First-principles data

Task: estimate the rev-vdW-DF2 + harmonic transition-state theory result for outward migration of S at the Si-terminated (021) surface of C49-TiSi2 (axes a < c < b, 1.2 S atoms/nm², from its most stable site 2.37 to 4.73 Å deep to that up to 2.37 Å deep) (remark: not checked against measurements; the real surface would probably be partly covered by its own adatoms; metastable, as a structure with a displaced host atom lies over 1 eV lower).
Answer: log₁₀[k(200 °C)/s⁻¹] 2.2, log₁₀[k(300 °C)/s⁻¹] 4.1 and log₁₀[k(400 °C)/s⁻¹] 5.4

Q: What does RPBE + harmonic transition-state theory on rescaled rev-vdW-DF2 geometries and vibrations give for outward B diffusion at Ru(10-10) (1.4 B/nm², subsurface (≤ 2.15 Å deep) → surface, most stable site of each) (remark: not checked against measurements; a host atom moved far off its site)?
A: The log₁₀[k(200 °C)/s⁻¹] is 4.4, the log₁₀[k(300 °C)/s⁻¹] is 5.9 and the log₁₀[k(400 °C)/s⁻¹] is 7.0.